DFT results

## epsilon-SnAg₃ [Pmmn], Ir in dilute solid solution
r²SCAN results
dilute heat of solution of Ir: 0.44 eV
Ir dissolution enthalpy under solute-saturated conditions: 1.34 eV
Ir-induced volume change per dopant atom: -4.4 Å3
E_bind(Ir–vac): 0.24 eV

## Mo₄N₃ [Imm2], Ir in dilute solid solution
r²SCAN results
dilute heat of solution of Ir: 1.57 eV
Ir dissolution enthalpy under solute-saturated conditions: 2.25 eV
Ir-induced volume change per dopant atom: 0.8 Å3

## GaTi₃C₂ MAX phase, Ir in dilute solid solution
r²SCAN results
dilute heat of solution of Ir: -0.41 eV
Ir dissolution enthalpy under solute-saturated conditions: 0.94 eV
Ir-induced volume change per dopant atom: -2.1 Å3

## Hf3CN2 [Immm], dilute Ir solute
r²SCAN results
dilute heat of solution of Ir: 2.61 eV
Ir dissolution enthalpy under solute-saturated conditions: 3.05 eV
Ir-induced volume change per dopant atom: 4.4 Å3